host-network oxygen near the interface of a-InGaZnO$_{4}$ covered by a-SiO$_{2}$ (model 2), 3.4 Å into the amorphous InGaZnO4 from interface 2, total charge +1, reaction: O-H → H on another O, sought towards the channel's middle by r2SCAN + harmonic transition-state theory (remark: one path at one site in one model; only H's modes are counted; no tunnelling; not checked against measurements) → hydrogen-to-deuterium isotope effect on the forward reaction rate at 125 °C 3.8, hydrogen-to-deuterium isotope effect on the forward reaction rate at 400 °C 2.4